First-principles data

We ran r2SCAN+rVV10 on monoclinic La3GaP [C2/m] and found that its intraband plasma frequency is 1.38 eV, its Fermi velocity v_F (rms) is 1.77 ×10⁵ m/s, its ρλ is 49.5 ×10⁻¹⁶ Ω m², its smallest principal plasma frequency is 0.97 eV, its maximum plasma frequency is 1.93 eV and its ρ × λ (best axis) is 27.0 ×10⁻¹⁶ Ω m².

When SrLaCuSeS2 [Cmcm] is calculated with r2SCAN+rVV10 shifted to the HSE06 gap, the zero-frequency electronic refractive index is 2.43, the clamped-ion dielectric permittivity ε(∞) is 5.91, the optical constant n at 589 nm is 2.59, the long-wavelength birefringence is 0.099, the birefringence value (Δn) at λ = 589 nm is 0.116 and the threshold energy for direct absorption of 1 per micrometer is 2.75 eV.

We ran r2SCAN+rVV10 on rhombohedral HfZr3S8 [R-3m] and found that its mean net atomic charge of Hf from Bader analysis is 2.24 e, its mean net atomic charge of Zr from Bader analysis is 2.20 e and its mean net atomic charge of S from Bader analysis is -1.10 e.

We ran r2SCAN meta-GGA on orthorhombic ZrZn2Ge2 [Cmcm] and found that its abs. cross section per particle volume (small sphere in water, 400–700 nm) is 9.7 μm²/μm³ and its abs. cross section per particle volume (small sphere in water, 700–1350 nm) is 3.4 μm²/μm³.

When GdAu2Si2 [I4/mmm] is calculated with r2SCAN meta-GGA, the number of electrons in occupied 5d states per Gd atom is 2.2, the occupied Gd 5d band centre relative to E_F is -3.10 eV, the number of electrons in occupied 4f states per Gd atom is 7.1, the occupied Gd 4f band centre relative to E_F is -5.89 eV, the number of electrons in occupied 5d states per Au atom is 9.6 and the occupied Au 5d band centre relative to E_F is -5.83 eV.

When cubic Cs2RbScCl6 [Fm-3m] is calculated with r2SCAN+rVV10, the formation enthalpy is -2.5 eV atom⁻¹.

When InSn4Bi [C2/m] is calculated with r2SCAN meta-GGA, the number of electrons in occupied 5s states per In atom is 1.4, the occupied In 5s band centre relative to E_F is -4.59 eV, the number of electrons in occupied 5p states per In atom is 1.7, the occupied In 5p band centre relative to E_F is -4.49 eV, the number of electrons in occupied 5s states per Sn atom is 1.7 and the occupied Sn 5s band centre relative to E_F is -6.50 eV.

We ran r2SCAN+rVV10 on monoclinic K3Y2AcSe6 [C2/m] and found that its V_zz(Y) is 0.98 ×10²¹ V/m², its Y quadrupolar asymmetry parameter η_Q is 0.02, its V_zz(Ac) is 13.4 ×10²¹ V/m² and its Ac quadrupolar asymmetry parameter η_Q is 0.01.

We ran r2SCAN meta-GGA on cubic Nb6FeNi [Pm-3] and found that its bulk elastic modulus is 181 GPa.

We ran r2SCAN meta-GGA on Y2PtAg [P21/m] (remark: metallic, and in good metals electrons carry most of the heat) and found that its B/G is 3.41, its longitudinal sound velocity is 3.77 km/s, its speed of sound (transverse waves) is 1.73 km/s, its average elastic wave velocity v_m is 1.95 km/s, its Debye temperature θ_D is 204 K and its minimum phonon thermal conductivity is 0.49 W/(m·K).

When Pd6SnB2 [C2/m] is calculated with r2SCAN meta-GGA, the mean imaginary part of the interband dielectric function from 800 to 2500 nm is 21.

When tetragonal Sc2MgPt4In [P4/mmm] is calculated with r2SCAN meta-GGA, the L* value is 79, the redness (a*) is 9, the CIELAB yellow-blue coordinate b* is 23 and the CIELAB chroma C* is 25.

When BeP2 [P21/c] is calculated with r2SCAN meta-GGA, the band gap E_g neglecting spin-orbit coupling (r2SCAN) is 1.23 eV.

When tetragonal LaTiRh [P4/nmm] is calculated with r2SCAN meta-GGA, the lanthanum 5d density of states at the Fermi energy per eV per lanthanum atom is 1.12, the lanthanum 4f density of states at the Fermi energy per eV per lanthanum atom is 0.11, the titanium 3d density of states at the Fermi energy per eV per titanium atom is 1.24 and the rhodium 4d density of states at the Fermi energy per eV per rhodium atom is 0.23.

We ran r2SCAN meta-GGA on monoclinic Y6SnSe3S2 [C2/m] and found that its ħω_p (intraband, unscreened) is 3.02 eV, its smallest principal Drude plasma energy ħω_p is 2.50 eV, its energy of the lowest-lying plasmon is 16.60 eV, its negative of the ratio of the real to the imaginary part of the permittivity at 633 nm is 0.08, its solar absorptance of an opaque sample is 50 % and its T_lum (film thickness 10 nm) is 56 %.

We ran r2SCAN shifted to the HSE06 gap on orthorhombic SrTm2O4 [Pnma] (remark: 4f levels left out) and found that its threshold energy for direct absorption of 1 per micrometer is 6.10 eV, its theoretical absorption onset relative to the band gap is 0.72 eV, its threshold energy for direct absorption of 10 per micrometer is 6.53 eV, its coefficient of direct absorption for 589 nm light is 0.00 per μm and its ideal solar cell efficiency for a 0.5 μm thick absorber with direct absorption only is 0.0 %.